Simulation summary

compound & space group & system & theory & Seebeck coefficient at 600 K and a carrier concentration of 1e+18 cm⁻³ [μV/K] & Seebeck coefficient at 600 K and a carrier concentration of 1e+19 cm⁻³ [μV/K] & Seebeck coefficient at 600 K and a carrier concentration of 1e+20 cm⁻³ [μV/K] & Seebeck coefficient at 600 K and a carrier concentration of 1e+21 cm⁻³ [μV/K] \\
\hline
YTaO4 & P21/c & electrons & r2SCAN + SOC & -767 & -568 & -370 & -175 \\